DFT results

r2SCAN predicts that GaN (wurtzite), Ca content 12.5% and Ge content 12.5% of cation sites (zero stress, single Ga36Ca6Ge6N48 SQS, monodomain state) (remark: not checked against measurements) has a piezoelectric constant e33 of 0.80 C/m², a piezoelectric constant e31 of -0.37 C/m², a piezoelectric constant e15 of -0.29 C/m² and a piezoelectric constant e31,f of a clamped film of -0.62 C/m².